- α-aluminum oxide, Cl-on-O substitution (Cl_O), charge +1, atom: Al with 5 O at 1.77 to 2.05 Å and 1 Cl at 2.26 Å, 2.3 Å from the defect: PBEsol ΔSCF on r²SCAN geometries (remark: such values missed their lab check, which had only other elements) ΔEB(Al 2p) relative to the perfect crystal 0.63 eV